Relaxed structures from a DFT study of the aqueous cleavage of the Ge-Si bond of GeH(OH)2-SiH3 (a cluster model of SiGe) by acid hydrolysis with H3O⁺; 3 further explicit waters

They can include metastable forms and fragments. Learned potentials proposed many of the starting structures.

The reactants' complex (1 Ge, 15 H, 6 O and 1 Si atoms, charge +1, singlet), relaxed in B3LYP-D4 in a continuum of water:
23
pbc="F F F"
O 1.576 0.109 -0.507
Ge 0.452 0.615 -1.885
O -0.066 2.315 -1.475
Si -1.521 -0.716 -1.649
O 0.562 0.685 1.828
O -0.441 -1.614 2.29
O -1.074 2.475 1.042
O 1.279 -2.539 0.413
H 0.933 -3.086 -0.309
H 1.323 0.666 -3.147
H 0.603 2.984 -1.696
H -1.167 -2.134 -1.888
H -2.031 -0.523 -0.273
H -2.511 -0.247 -2.648
H -0.158 1.386 1.585
H 0.133 -2.098 1.639
H 1.042 0.487 0.956
H 2.499 0.378 -0.65
H -0.215 -1.976 3.162
H -2.004 2.198 1.023
H -0.784 2.501 0.093
H 1.466 -1.665 0.005
H 0.105 -0.203 2.092

The products' complex (1 Ge, 15 H, 6 O and 1 Si atoms, charge +1, singlet), relaxed in B3LYP-D4 in a continuum of water:
23
pbc="F F F"
O -0.492 2.014 -1.92
Ge 0.533 0.561 -1.745
O -0.617 -0.774 -1.389
Si 1.778 -2.937 0.794
O -0.409 1.325 1.697
O -1.722 -0.776 1.118
O -1.609 3.118 0.338
O 1.357 1.016 -0.209
H 1.277 -3.258 -0.565
H 1.484 0.249 -2.891
H -0.304 -1.638 -1.708
H 0.63 -2.776 1.72
H 2.653 -4.036 1.273
H 2.555 -1.674 0.745
H -0.956 2.078 1.247
H -1.438 -1.563 1.609
H 0.378 1.208 1.072
H -1.027 2.012 -2.731
H -1.359 -0.888 0.204
H -1.303 2.786 -0.541
H -2.576 3.034 0.327
H 2.129 0.461 -0.005
H -0.962 0.459 1.562

The reactants' complex (1 Ge, 15 H, 6 O and 1 Si atoms, charge +1, singlet), relaxed in B3LYP-D4 in a continuum of water:
23
pbc="F F F"
O 0.311 -2.49 2.995
Ge -0.54 -1.232 2.022
O -0.483 -2.155 0.313
Si 0.871 0.689 1.903
O -0.953 -0.804 -1.735
O 1.186 0.402 -2.704
O 0.866 2.962 -1.787
O -1.785 0.849 0.367
H -1.675 0.372 -0.481
H -2.038 -1.284 2.32
H 0.323 -2.688 0.189
H 2.12 0.368 2.636
H 1.165 0.957 0.479
H 0.174 1.822 2.549
H -1.423 -1.262 -2.449
H 2.005 0.038 -2.334
H -0.661 -1.616 -0.577
H -0.261 -3.24 3.226
H 1.14 1.332 -2.369
H 1.448 3.623 -2.194
H 1.059 3.017 -0.838
H -2.715 0.723 0.605
H -0.133 -0.382 -2.137

The products' complex (1 Ge, 15 H, 6 O and 1 Si atoms, charge +1, singlet), relaxed in B3LYP-D4 in a continuum of water:
23
pbc="F F F"
O 0.018 -3.005 -0.387
Ge -0.685 -2.094 0.959
O 0.463 -1.233 1.966
Si 0.046 0.477 -2.677
O 2.458 0.021 0.641
O 1.103 2.49 1.043
O -1.656 1.589 1.179
O -1.543 -0.653 0.067
H 0.68 -2.497 -0.887
H -1.717 -2.903 1.712
H 1.204 -0.802 1.461
H 0.718 1.01 -3.889
H -1.168 -0.272 -3.083
H -0.328 1.602 -1.789
H 0.172 2.205 1.105
H 3.34 -0.096 1.029
H 2.548 -0.252 -0.286
H 0.979 -0.435 -1.97
H 1.6 1.662 0.886
H -2.001 1.546 2.088
H -2.242 2.205 0.707
H -2.362 -0.845 -0.425
H -1.627 0.28 0.548

An intermediate (1 Ge, 15 H, 6 O and 1 Si atoms, charge +1, singlet), relaxed in B3LYP-D4 in a continuum of water:
23
pbc="F F F"
O -2.322 -0.112 0.088
Ge -1.85 0.764 -1.338
O -0.946 2.239 -1.173
Si 0.173 -1.689 -2.153
O 0.614 2.137 0.94
O 1.89 -0.025 -0.27
O -0.786 0.207 2.216
O 1.165 -1.603 1.848
H -1.75 0.029 0.906
H -2.761 0.643 -2.539
H -0.357 2.269 -0.356
H 0.253 -2.351 -0.843
H 1.455 -1.416 -2.826
H -0.819 -2.323 -3.047
H 2.823 0.092 -0.503
H 0.115 1.58 1.587
H 0.91 2.931 1.411
H -0.433 -0.292 -1.894
H 1.602 0.837 0.104
H -0.113 -0.529 2.195
H -1.205 0.182 3.089
H 0.827 -2.445 1.505
H 1.514 -1.126 1.054

An intermediate (1 Ge, 15 H, 6 O and 1 Si atoms, charge +1, singlet), relaxed in B3LYP-D4 in a continuum of water:
23
pbc="F F F"
O 0.111 0.117 1.262
Ge -0.358 -1.18 0.09
O 1.599 -1.77 0.1
Si -0.602 -0.462 -2.178
O 3.211 -0.053 -0.923
O 1.722 1.979 0.042
O -2.218 1.409 2.142
O -2.535 -0.534 0.294
H -0.656 0.608 1.633
H -0.791 -2.5 0.728
H 1.746 -2.645 -0.298
H 0.666 -0.66 -2.917
H -1.691 -1.254 -2.798
H -0.963 0.974 -2.136
H 1.094 1.371 0.504
H 2.285 -1.127 -0.314
H 4.082 -0.043 -0.496
H 1.191 2.427 -0.634
H 2.756 0.779 -0.623
H -2.37 2.34 1.913
H -2.532 1.311 3.055
H -3.11 -1.264 0.577
H -2.637 0.177 0.975
